Calculated properties

- As3V5 in C2/c, Si atom occupying an As lattice site (next to 2 As and 8 V), 1 in 12: LDA (remark: doubtful: the average over energy may be far from the value at the Fermi level itself, and can even change the other way) average DOS within approximately ±0.4 eV of the Fermi level 0.785 states/eV per atom